DFT results

BaMg₂PbSb (Pmm2) by vdW-DF-C09 (remark: doubtful: it includes the strain energy of another functional's geometry) → alloy formation enthalpy from the P4/nmm parent compounds BaMg₂Pb₂ and BaMg₂Sb₂ -11.36 meV atom⁻¹